## alpha-quartz SiO2 [P3221], Be on Si's site, net spin 1 μB at charge +1 and 0 μB at charge 0
HSE06 results
remark: the same atoms are lower as another defect; the spin is unsure; such values missed their lab check
effective phonon energy (charge +1, along the +1/0 configuration coordinate): 30 meV
relaxation energy (charge 0, from the geometry of charge +1): 1.39 eV
Huang Rhys factor (charge 0, from the geometry of charge +1): 35
effective phonon energy (charge 0, along the +1/0 configuration coordinate): 32 meV
emission width at 0 K (electron capture at charge +1): 0.66 eV